ZnSc$_4$P$_4$S (space group R3m, #160)
functional: DD-PBE0
calculated band gap: 2.2 eV

AuCoO2 (space group R-3m)
functional: HISS
calculated band gap: 1.8 eV